Q: What does HSE06 on r²SCAN+rVV10 geometries give for polar orthorhombic (Pca21) Hf0.5Zr0.5O2 with Mg on 3.12% of the cation sites and compensating vacancies on 1.56% of the O sites ((111) film at -1% biaxial strain, one quasi-random Zr16Hf15MgO63 cell, lowest unconstrained path found for polarization reversal in 32 formula units)?
A: The theoretical VBM–CBM gap (at the transition state) is 5.6 eV.

Task: estimate the DD-PBE0 on HSE06 geometries result for the C–vacancy complex (C(O)–V(O)) in m-zirconium dioxide (charge +1, spin 1/2, on the O site with 4 Zr at a mean 2.21 Å and the O site with 3 Zr at a mean 2.09 Å, about C1 symmetry, nucleus: Zr with 6 O at 2.06 to 2.32 Å and 1 C at 2.39 Å, 2.39 Å from the atom with the most spin) (remark: this charge is never the stable one; the sign means little, as η is near 1).
Answer: ⁹¹Zr quadrupole coupling constant CQ 26.7 MHz